Relaxed structures from a DFT study of CH2CH2I adsorbed on Ir(111) precovered with 7.8 CO per nm²

They can include metastable forms and reference structures, such as a clean host or a free molecule. Learned potentials proposed many of the starting structures, and made any amorphous part.

A slab (C10H4IIr96O8), relaxed in rev-vdW-DF2 with the first 64 atoms held:
119
Lattice="10.9144 0 0 -5.4572 9.4522 0 0 0 27.5" pbc="T T F"
Ir 1.364 0.788 6
Ir 4.093 0.788 6
Ir 6.822 0.788 6
Ir 9.55 0.788 6
Ir 0 3.151 6
Ir 2.729 3.151 6
Ir 5.457 3.151 6
Ir 8.186 3.151 6
Ir -1.364 5.514 6
Ir 1.364 5.514 6
Ir 4.093 5.514 6
Ir 6.822 5.514 6
Ir -2.729 7.877 6
Ir 0 7.877 6
Ir 2.729 7.877 6
Ir 5.457 7.877 6
Ir 0 0 8.228
Ir 2.729 0 8.228
Ir 5.457 0 8.228
Ir 8.186 0 8.228
Ir -1.364 2.363 8.228
Ir 1.364 2.363 8.228
Ir 4.093 2.363 8.228
Ir 6.822 2.363 8.228
Ir -2.729 4.726 8.228
Ir 0 4.726 8.228
Ir 2.729 4.726 8.228
Ir 5.457 4.726 8.228
Ir -4.093 7.089 8.228
Ir -1.364 7.089 8.228
Ir 1.364 7.089 8.228
Ir 4.093 7.089 8.228
Ir 0 1.575 10.456
Ir 2.729 1.575 10.456
Ir 5.457 1.575 10.456
Ir 8.186 1.575 10.456
Ir -1.364 3.938 10.456
Ir 1.364 3.938 10.456
Ir 4.093 3.938 10.456
Ir 6.822 3.938 10.456
Ir -2.729 6.301 10.456
Ir 0 6.301 10.456
Ir 2.729 6.301 10.456
Ir 5.457 6.301 10.456
Ir -4.093 8.665 10.456
Ir -1.364 8.665 10.456
Ir 1.364 8.665 10.456
Ir 4.093 8.665 10.456
Ir 1.364 0.788 12.684
Ir 4.093 0.788 12.684
Ir 6.822 0.788 12.684
Ir 9.55 0.788 12.684
Ir 0 3.151 12.684
Ir 2.729 3.151 12.684
Ir 5.457 3.151 12.684
Ir 8.186 3.151 12.684
Ir -1.364 5.514 12.684
Ir 1.364 5.514 12.684
Ir 4.093 5.514 12.684
Ir 6.822 5.514 12.684
Ir -2.729 7.877 12.684
Ir 0 7.877 12.684
Ir 2.729 7.877 12.684
Ir 5.457 7.877 12.684
Ir 5.46 0.012 14.895
Ir 8.186 0.007 14.879
Ir -1.374 2.379 14.899
Ir 1.373 2.38 14.875
Ir 4.114 2.377 14.901
Ir 6.827 2.364 14.945
Ir 0.01 4.713 14.906
Ir 2.743 4.731 14.938
Ir 5.456 4.723 14.937
Ir 8.172 4.722 14.932
Ir -1.363 7.07 14.885
Ir 1.373 7.077 14.883
Ir 4.096 7.066 14.902
Ir 6.819 7.082 14.922
Ir -2.724 9.447 14.895
Ir 5.458 9.447 14.875
Ir 0.013 1.561 17.011
Ir 2.74 1.554 17.022
Ir 0.014 6.312 17.043
Ir 1.375 8.651 17.022
Ir 4.107 8.662 17.019
Ir -2.709 6.325 17.089
Ir -1.363 8.658 17.065
Ir 4.094 3.92 17.247
Ir 6.841 3.933 17.248
Ir -4.11 8.734 17.172
Ir 5.454 1.51 17.293
Ir 8.237 1.51 17.289
Ir -1.345 3.948 17.267
Ir 1.368 3.898 17.261
Ir 2.695 6.347 17.288
Ir 5.477 6.348 17.277
C 5.38 1.209 19.103
C 8.485 1.186 19.089
C 1.373 3.501 19.064
C 6.888 3.836 19.09
C 4.073 3.894 19.093
C -1.276 4.083 19.099
C 5.546 6.427 19.108
C 2.461 6.582 19.103
H 0.971 0.862 19.308
C -4.336 9.22 19.286
I -1.687 7.422 19.443
H 5.633 8.764 19.596
O 5.339 0.985 20.242
O 8.662 0.965 20.214
O 1.376 3.181 20.178
O 6.917 3.744 20.243
O 4.065 3.888 20.249
O 2.291 6.732 20.24
O -1.233 4.199 20.252
O 5.609 6.471 20.267
C -3.258 8.907 20.259
H 2.882 0.28 20.491
H -3.576 8.366 21.158

A slab (C10H4IIr96O8), relaxed in rev-vdW-DF2 with the first 64 atoms held:
119
Lattice="10.9144 0 0 -5.4572 9.4522 0 0 0 27.5" pbc="T T F"
Ir 1.364 0.788 6
Ir 4.093 0.788 6
Ir 6.822 0.788 6
Ir 9.55 0.788 6
Ir 0 3.151 6
Ir 2.729 3.151 6
Ir 5.457 3.151 6
Ir 8.186 3.151 6
Ir -1.364 5.514 6
Ir 1.364 5.514 6
Ir 4.093 5.514 6
Ir 6.822 5.514 6
Ir -2.729 7.877 6
Ir 0 7.877 6
Ir 2.729 7.877 6
Ir 5.457 7.877 6
Ir 0 0 8.228
Ir 2.729 0 8.228
Ir 5.457 0 8.228
Ir 8.186 0 8.228
Ir -1.364 2.363 8.228
Ir 1.364 2.363 8.228
Ir 4.093 2.363 8.228
Ir 6.822 2.363 8.228
Ir -2.729 4.726 8.228
Ir 0 4.726 8.228
Ir 2.729 4.726 8.228
Ir 5.457 4.726 8.228
Ir -4.093 7.089 8.228
Ir -1.364 7.089 8.228
Ir 1.364 7.089 8.228
Ir 4.093 7.089 8.228
Ir 0 1.575 10.456
Ir 2.729 1.575 10.456
Ir 5.457 1.575 10.456
Ir 8.186 1.575 10.456
Ir -1.364 3.938 10.456
Ir 1.364 3.938 10.456
Ir 4.093 3.938 10.456
Ir 6.822 3.938 10.456
Ir -2.729 6.301 10.456
Ir 0 6.301 10.456
Ir 2.729 6.301 10.456
Ir 5.457 6.301 10.456
Ir -4.093 8.665 10.456
Ir -1.364 8.665 10.456
Ir 1.364 8.665 10.456
Ir 4.093 8.665 10.456
Ir 1.364 0.788 12.684
Ir 4.093 0.788 12.684
Ir 6.822 0.788 12.684
Ir 9.55 0.788 12.684
Ir 0 3.151 12.684
Ir 2.729 3.151 12.684
Ir 5.457 3.151 12.684
Ir 8.186 3.151 12.684
Ir -1.364 5.514 12.684
Ir 1.364 5.514 12.684
Ir 4.093 5.514 12.684
Ir 6.822 5.514 12.684
Ir -2.729 7.877 12.684
Ir 0 7.877 12.684
Ir 2.729 7.877 12.684
Ir 5.457 7.877 12.684
Ir 5.47 0.007 14.929
Ir 6.835 2.35 14.947
Ir -1.374 2.381 14.896
Ir 1.362 2.374 14.868
Ir 4.113 2.372 14.881
Ir 0.02 4.716 14.916
Ir 2.745 4.727 14.893
Ir 5.464 4.73 14.904
Ir 8.178 4.721 14.941
Ir -1.35 7.072 14.891
Ir 1.374 7.084 14.904
Ir 4.087 7.082 14.901
Ir 6.819 7.08 14.92
Ir -2.721 9.433 14.891
Ir 2.716 9.446 14.899
Ir 5.449 9.443 14.879
Ir 0.016 1.571 17.009
Ir 2.73 1.556 17.014
Ir 4.106 3.933 17.031
Ir 0.015 6.297 17.044
Ir 4.105 8.662 17.028
Ir -2.717 6.319 17.09
Ir -1.384 8.662 17.074
Ir -4.124 8.736 17.165
Ir 5.403 1.58 17.296
Ir 8.237 1.55 17.259
Ir 1.409 3.883 17.272
Ir 6.822 3.939 17.265
Ir -1.326 3.958 17.291
Ir 2.729 6.284 17.269
Ir 5.47 6.329 17.287
Ir 1.36 8.648 17.277
C 1.694 3.436 19.043
C 8.605 1.378 19.062
C 5.015 1.589 19.095
C 6.841 3.854 19.106
C -1.14 4.077 19.114
C 2.659 6.157 19.106
C 5.521 6.352 19.117
C 1.304 8.644 19.113
H 0.866 0.829 19.314
C -4.436 9.186 19.27
I -1.821 7.385 19.457
H 5.522 8.724 19.544
O 1.87 3.11 20.143
O 8.869 1.266 20.186
O 4.74 1.58 20.223
O 6.881 3.773 20.26
O -1.007 4.179 20.262
O 2.605 6.062 20.259
O 5.581 6.377 20.276
O 1.244 8.659 20.271
C -3.387 8.851 20.269
H 2.747 0.218 20.534
H -3.732 8.297 21.15

A slab (C10H4IIr96O8), relaxed in rev-vdW-DF2 with the first 64 atoms held:
119
Lattice="10.9144 0 0 -5.4572 9.4522 0 0 0 27.5" pbc="T T F"
Ir 1.364 0.788 6
Ir 4.093 0.788 6
Ir 6.822 0.788 6
Ir 9.55 0.788 6
Ir 0 3.151 6
Ir 2.729 3.151 6
Ir 5.457 3.151 6
Ir 8.186 3.151 6
Ir -1.364 5.514 6
Ir 1.364 5.514 6
Ir 4.093 5.514 6
Ir 6.822 5.514 6
Ir -2.729 7.877 6
Ir 0 7.877 6
Ir 2.729 7.877 6
Ir 5.457 7.877 6
Ir 0 0 8.228
Ir 2.729 0 8.228
Ir 5.457 0 8.228
Ir 8.186 0 8.228
Ir -1.364 2.363 8.228
Ir 1.364 2.363 8.228
Ir 4.093 2.363 8.228
Ir 6.822 2.363 8.228
Ir -2.729 4.726 8.228
Ir 0 4.726 8.228
Ir 2.729 4.726 8.228
Ir 5.457 4.726 8.228
Ir -4.093 7.089 8.228
Ir -1.364 7.089 8.228
Ir 1.364 7.089 8.228
Ir 4.093 7.089 8.228
Ir 0 1.575 10.456
Ir 2.729 1.575 10.456
Ir 5.457 1.575 10.456
Ir 8.186 1.575 10.456
Ir -1.364 3.938 10.456
Ir 1.364 3.938 10.456
Ir 4.093 3.938 10.456
Ir 6.822 3.938 10.456
Ir -2.729 6.301 10.456
Ir 0 6.301 10.456
Ir 2.729 6.301 10.456
Ir 5.457 6.301 10.456
Ir -4.093 8.665 10.456
Ir -1.364 8.665 10.456
Ir 1.364 8.665 10.456
Ir 4.093 8.665 10.456
Ir 1.364 0.788 12.684
Ir 4.093 0.788 12.684
Ir 6.822 0.788 12.684
Ir 9.55 0.788 12.684
Ir 0 3.151 12.684
Ir 2.729 3.151 12.684
Ir 5.457 3.151 12.684
Ir 8.186 3.151 12.684
Ir -1.364 5.514 12.684
Ir 1.364 5.514 12.684
Ir 4.093 5.514 12.684
Ir 6.822 5.514 12.684
Ir -2.729 7.877 12.684
Ir 0 7.877 12.684
Ir 2.729 7.877 12.684
Ir 5.457 7.877 12.684
Ir 2.736 0.003 14.943
Ir 5.456 0.003 14.94
Ir 1.37 2.341 14.916
Ir 4.095 2.344 14.93
Ir 6.821 2.34 14.907
Ir -1.361 2.376 14.905
Ir 0.009 4.728 14.88
Ir 2.742 4.716 14.895
Ir 5.445 4.717 14.899
Ir 8.179 4.729 14.879
Ir -1.36 7.115 14.87
Ir 1.37 7.1 14.888
Ir 4.092 7.055 14.947
Ir 6.817 7.095 14.889
Ir 2.731 9.438 14.903
Ir 5.46 9.435 14.893
Ir 1.326 3.942 17.034
Ir 6.867 3.939 17.03
Ir -2.7 6.289 17.012
Ir -0.013 6.285 17.014
Ir 4.102 8.646 17.045
Ir -0.01 1.609 17.081
Ir 8.212 1.615 17.085
Ir 4.096 3.933 17.22
Ir -1.361 4.008 17.19
Ir -4.111 8.653 17.247
Ir 2.694 1.591 17.285
Ir 5.505 1.594 17.275
Ir 2.71 6.282 17.282
Ir 5.488 6.28 17.276
Ir -1.35 8.618 17.273
Ir 1.408 8.662 17.272
C 2.207 5.996 19.038
C 2.503 1.672 19.11
C 5.739 1.716 19.098
C 4.075 3.961 19.07
C 5.917 6.004 19.051
C -1.319 8.354 19.098
C -4.242 8.616 19.083
C 1.608 8.657 19.101
C -1.522 4.345 19.303
I 9.629 1.337 19.479
H -1.121 5.356 19.509
H 8.326 4.356 19.573
H 0.311 3.412 20.083
O 1.854 5.804 20.128
O 5.923 1.8 20.239
C -0.782 3.398 20.18
O 4.057 3.984 20.225
O 6.225 5.804 20.152
O -1.293 8.174 20.243
O -4.329 8.606 20.239
O 2.345 1.726 20.259
O 1.756 8.671 20.251
H -1.096 3.39 21.235

A slab (C10H4IIr96O8), relaxed in rev-vdW-DF2 with the first 64 atoms held:
119
Lattice="10.9144 0 0 -5.4572 9.4522 0 0 0 27.5" pbc="T T F"
Ir 1.364 0.788 6
Ir 4.093 0.788 6
Ir 6.822 0.788 6
Ir 9.55 0.788 6
Ir 0 3.151 6
Ir 2.729 3.151 6
Ir 5.457 3.151 6
Ir 8.186 3.151 6
Ir -1.364 5.514 6
Ir 1.364 5.514 6
Ir 4.093 5.514 6
Ir 6.822 5.514 6
Ir -2.729 7.877 6
Ir 0 7.877 6
Ir 2.729 7.877 6
Ir 5.457 7.877 6
Ir 0 0 8.228
Ir 2.729 0 8.228
Ir 5.457 0 8.228
Ir 8.186 0 8.228
Ir -1.364 2.363 8.228
Ir 1.364 2.363 8.228
Ir 4.093 2.363 8.228
Ir 6.822 2.363 8.228
Ir -2.729 4.726 8.228
Ir 0 4.726 8.228
Ir 2.729 4.726 8.228
Ir 5.457 4.726 8.228
Ir -4.093 7.089 8.228
Ir -1.364 7.089 8.228
Ir 1.364 7.089 8.228
Ir 4.093 7.089 8.228
Ir 0 1.575 10.456
Ir 2.729 1.575 10.456
Ir 5.457 1.575 10.456
Ir 8.186 1.575 10.456
Ir -1.364 3.938 10.456
Ir 1.364 3.938 10.456
Ir 4.093 3.938 10.456
Ir 6.822 3.938 10.456
Ir -2.729 6.301 10.456
Ir 0 6.301 10.456
Ir 2.729 6.301 10.456
Ir 5.457 6.301 10.456
Ir -4.093 8.665 10.456
Ir -1.364 8.665 10.456
Ir 1.364 8.665 10.456
Ir 4.093 8.665 10.456
Ir 1.364 0.788 12.684
Ir 4.093 0.788 12.684
Ir 6.822 0.788 12.684
Ir 9.55 0.788 12.684
Ir 0 3.151 12.684
Ir 2.729 3.151 12.684
Ir 5.457 3.151 12.684
Ir 8.186 3.151 12.684
Ir -1.364 5.514 12.684
Ir 1.364 5.514 12.684
Ir 4.093 5.514 12.684
Ir 6.822 5.514 12.684
Ir -2.729 7.877 12.684
Ir 0 7.877 12.684
Ir 2.729 7.877 12.684
Ir 5.457 7.877 12.684
Ir 2.74 0.006 14.882
Ir 5.468 0.011 14.901
Ir 1.373 2.348 14.91
Ir -1.376 2.39 14.908
Ir 4.101 2.362 14.928
Ir 6.823 2.366 14.94
Ir 0.001 4.724 14.888
Ir 2.746 4.72 14.892
Ir -1.366 7.089 14.875
Ir 1.369 7.096 14.886
Ir 4.076 7.064 14.919
Ir 6.817 7.065 14.893
Ir 5.454 9.436 14.864
Ir 2.715 9.45 14.906
Ir 5.462 4.727 14.956
Ir 8.176 4.739 14.953
Ir 1.359 3.923 17.024
Ir 0 6.309 17.014
Ir -4.097 8.659 17.009
Ir -1.353 8.654 17.026
Ir 4.113 8.656 17.035
Ir 0.008 1.569 17.06
Ir 8.214 1.587 17.086
Ir 4.074 3.919 17.239
Ir -1.284 3.964 17.199
Ir 2.682 1.521 17.303
Ir 5.469 1.543 17.265
Ir 6.866 3.938 17.274
Ir -2.682 6.348 17.278
Ir 2.694 6.278 17.262
Ir 5.455 6.345 17.29
Ir 1.376 8.653 17.277
C 2.289 6.032 19.046
C 2.454 1.196 19.097
C 5.391 1.418 19.102
C 3.939 3.842 19.082
C 6.886 3.928 19.11
C 5.36 6.65 19.105
C -2.528 6.794 19.063
C 1.48 8.619 19.113
C -0.964 4.217 19.329
H -0.263 5.069 19.407
I 9.728 1.121 19.458
H -1.907 4.543 19.763
H 0.685 2.963 20.066
O 2.268 0.965 20.221
C -0.392 3.133 20.166
O 3.859 3.785 20.234
O 1.989 5.852 20.153
O 5.276 6.856 20.243
O -2.425 7.088 20.181
O 5.325 1.337 20.254
O 6.89 3.929 20.27
O 1.593 8.614 20.266
H -0.708 3.144 21.218

A slab (C10H4IIr96O8), relaxed in rev-vdW-DF2 with the first 64 atoms held:
119
Lattice="10.9144 0 0 -5.4572 9.4522 0 0 0 27.5" pbc="T T F"
Ir 1.364 0.788 6
Ir 4.093 0.788 6
Ir 6.822 0.788 6
Ir 9.55 0.788 6
Ir 0 3.151 6
Ir 2.729 3.151 6
Ir 5.457 3.151 6
Ir 8.186 3.151 6
Ir -1.364 5.514 6
Ir 1.364 5.514 6
Ir 4.093 5.514 6
Ir 6.822 5.514 6
Ir -2.729 7.877 6
Ir 0 7.877 6
Ir 2.729 7.877 6
Ir 5.457 7.877 6
Ir 0 0 8.228
Ir 2.729 0 8.228
Ir 5.457 0 8.228
Ir 8.186 0 8.228
Ir -1.364 2.363 8.228
Ir 1.364 2.363 8.228
Ir 4.093 2.363 8.228
Ir 6.822 2.363 8.228
Ir -2.729 4.726 8.228
Ir 0 4.726 8.228
Ir 2.729 4.726 8.228
Ir 5.457 4.726 8.228
Ir -4.093 7.089 8.228
Ir -1.364 7.089 8.228
Ir 1.364 7.089 8.228
Ir 4.093 7.089 8.228
Ir 0 1.575 10.456
Ir 2.729 1.575 10.456
Ir 5.457 1.575 10.456
Ir 8.186 1.575 10.456
Ir -1.364 3.938 10.456
Ir 1.364 3.938 10.456
Ir 4.093 3.938 10.456
Ir 6.822 3.938 10.456
Ir -2.729 6.301 10.456
Ir 0 6.301 10.456
Ir 2.729 6.301 10.456
Ir 5.457 6.301 10.456
Ir -4.093 8.665 10.456
Ir -1.364 8.665 10.456
Ir 1.364 8.665 10.456
Ir 4.093 8.665 10.456
Ir 1.364 0.788 12.684
Ir 4.093 0.788 12.684
Ir 6.822 0.788 12.684
Ir 9.55 0.788 12.684
Ir 0 3.151 12.684
Ir 2.729 3.151 12.684
Ir 5.457 3.151 12.684
Ir 8.186 3.151 12.684
Ir -1.364 5.514 12.684
Ir 1.364 5.514 12.684
Ir 4.093 5.514 12.684
Ir 6.822 5.514 12.684
Ir -2.729 7.877 12.684
Ir 0 7.877 12.684
Ir 2.729 7.877 12.684
Ir 5.457 7.877 12.684
Ir 5.457 0.007 14.939
Ir 1.376 2.348 14.912
Ir -1.359 2.376 14.899
Ir 4.101 2.351 14.932
Ir 6.817 2.367 14.895
Ir -2.731 4.737 14.91
Ir -0.002 4.727 14.891
Ir 2.742 4.714 14.898
Ir 5.456 4.745 14.925
Ir -4.088 7.082 14.896
Ir -1.367 7.09 14.9
Ir 1.35 7.1 14.896
Ir 4.065 7.066 14.919
Ir 2.718 9.443 14.879
Ir 5.467 9.433 14.875
Ir -2.705 9.45 14.911
Ir 8.211 1.602 17.034
Ir 1.339 3.922 17.036
Ir 6.863 3.934 17.048
Ir -0.018 6.275 17.03
Ir -4.096 8.665 17.028
Ir 4.108 8.676 17.025
Ir -0.004 1.563 17.078
Ir -1.327 3.925 17.224
Ir 4.113 3.938 17.235
Ir 2.694 1.569 17.289
Ir 5.521 1.598 17.277
Ir -2.729 6.277 17.277
Ir 2.679 6.268 17.254
Ir 5.443 6.34 17.284
Ir -1.356 8.643 17.252
Ir 1.422 8.671 17.27
C 2.165 5.958 19.008
C 2.648 1.55 19.121
C 5.859 1.747 19.087
C 4.207 4.02 19.08
C -2.928 6.298 19.105
C 5.195 6.764 19.064
C -1.218 8.552 19.091
C 1.731 8.679 19.09
C -1.256 4.005 19.363
I 10.236 1.027 19.63
H -0.935 5.034 19.602
H 8.626 3.874 19.719
H 0.731 3.28 19.951
O 1.827 5.755 20.101
O 6.109 1.852 20.213
C -0.336 3.143 20.16
O 4.279 4.088 20.232
O 4.995 7.051 20.17
O -1.1 8.5 20.241
O 1.952 8.686 20.226
O 2.633 1.546 20.282
O -3.08 6.318 20.254
H -0.531 3.174 21.242

A slab (C8Ir96O8), relaxed in rev-vdW-DF2 with the first 64 atoms held:
112
Lattice="10.9144 0 0 -5.4572 9.4522 0 0 0 27.5" pbc="T T F"
Ir 1.364 0.788 6
Ir 4.093 0.788 6
Ir 6.822 0.788 6
Ir 9.55 0.788 6
Ir 0 3.151 6
Ir 2.729 3.151 6
Ir 5.457 3.151 6
Ir 8.186 3.151 6
Ir -1.364 5.514 6
Ir 1.364 5.514 6
Ir 4.093 5.514 6
Ir 6.822 5.514 6
Ir -2.729 7.877 6
Ir 0 7.877 6
Ir 2.729 7.877 6
Ir 5.457 7.877 6
Ir 0 0 8.228
Ir 2.729 0 8.228
Ir 5.457 0 8.228
Ir 8.186 0 8.228
Ir -1.364 2.363 8.228
Ir 1.364 2.363 8.228
Ir 4.093 2.363 8.228
Ir 6.822 2.363 8.228
Ir -2.729 4.726 8.228
Ir 0 4.726 8.228
Ir 2.729 4.726 8.228
Ir 5.457 4.726 8.228
Ir -4.093 7.089 8.228
Ir -1.364 7.089 8.228
Ir 1.364 7.089 8.228
Ir 4.093 7.089 8.228
Ir 0 1.575 10.456
Ir 2.729 1.575 10.456
Ir 5.457 1.575 10.456
Ir 8.186 1.575 10.456
Ir -1.364 3.938 10.456
Ir 1.364 3.938 10.456
Ir 4.093 3.938 10.456
Ir 6.822 3.938 10.456
Ir -2.729 6.301 10.456
Ir 0 6.301 10.456
Ir 2.729 6.301 10.456
Ir 5.457 6.301 10.456
Ir -4.093 8.665 10.456
Ir -1.364 8.665 10.456
Ir 1.364 8.665 10.456
Ir 4.093 8.665 10.456
Ir 1.364 0.788 12.684
Ir 4.093 0.788 12.684
Ir 6.822 0.788 12.684
Ir 9.55 0.788 12.684
Ir 0 3.151 12.684
Ir 2.729 3.151 12.684
Ir 5.457 3.151 12.684
Ir 8.186 3.151 12.684
Ir -1.364 5.514 12.684
Ir 1.364 5.514 12.684
Ir 4.093 5.514 12.684
Ir 6.822 5.514 12.684
Ir -2.729 7.877 12.684
Ir 0 7.877 12.684
Ir 2.729 7.877 12.684
Ir 5.457 7.877 12.684
Ir 2.74 0 14.866
Ir 5.481 0.017 14.905
Ir -1.376 2.382 14.921
Ir 1.356 2.377 14.884
Ir 4.112 2.379 14.886
Ir 0.019 4.713 14.917
Ir 2.74 4.727 14.904
Ir 5.459 4.736 14.919
Ir 8.175 4.705 14.91
Ir -1.345 7.073 14.888
Ir 1.381 7.08 14.907
Ir 4.083 7.083 14.905
Ir 6.815 7.065 14.88
Ir 2.709 9.446 14.921
Ir 5.44 9.451 14.879
Ir 6.832 2.351 14.959
Ir 0.034 1.531 17.043
Ir 2.719 1.524 17.035
Ir 4.098 3.934 17.039
Ir -2.7 6.335 17.043
Ir -0.013 6.314 17.042
Ir -1.395 8.647 17.036
Ir -4.062 8.681 17.031
Ir 4.131 8.673 17.044
Ir 8.237 1.546 17.268
Ir 5.4 1.573 17.287
Ir 1.4 3.878 17.27
Ir -1.338 3.97 17.277
Ir 6.814 3.951 17.261
Ir 2.741 6.282 17.268
Ir 5.501 6.356 17.296
Ir 1.342 8.637 17.271
C 8.463 1.414 19.099
C 4.997 1.576 19.095
C 1.587 3.485 19.073
C 6.714 3.994 19.105
C -1.252 4.273 19.099
C 2.813 6.17 19.11
C 5.7 6.75 19.094
C 1.105 8.505 19.1
O 8.608 1.333 20.244
O 4.725 1.587 20.218
O 1.706 3.213 20.19
O -1.188 4.486 20.233
O 5.845 7.025 20.207
O 0.935 8.419 20.24
O 6.644 4.009 20.259
O 2.871 6.085 20.261
